DFT results

| compound | space group | case | method | aluminum-27 nuclear quadrupole coupling eQV_zz/h [MHz] | local spin population from Voronoi analysis [electrons] |
|---|---|---|---|---|---|
| wurtzite AlN | - | vacancy-Ge pair (V$_{N}$–Ge$_{Al}$), charge -3, spin 1/2, about Cs symmetry, nucleus: Al with 4 N at 1.81 to 1.94 Å, 3.27 Å from the atom with the most spin, mean of 2 alike | DD-PBE0 on HSE06 geometries | -10.0 | -0.001 |
| α-Al2O3 | R-3c | interstitial Ni, charge +1, spin 1/2, about Ci symmetry, nucleus: Al with 6 O at 1.84 to 1.97 Å, 3.67 Å from the atom with the most spin, mean of 2 alike | r2SCAN on HSE06 geometries | 1.96 | 0.002 |